{"formula": "otherwise hydrogen-terminated Si(001)-2×1 surface", "case": "reaction CH3* + H* → CH4(g) (recombinative desorption) at facing atoms of two dimer rows (Si-CH3 and Si-H), A_cell = 2.36 nm²", "xc": "r2SCAN+rVV10", "change in the cell's outward dipole (at the transition state, from the surface before the step) [e Å]": 0.02, "Hirshfeld charge of the reacting H atom (at the transition state) [e]": -0.02, "Hirshfeld charge of the reacting C atom (at the transition state) [e]": -0.12, "change in the cell's outward dipole (after the step, with any gaseous product gone, from the surface before the step) [e Å]": -0.13}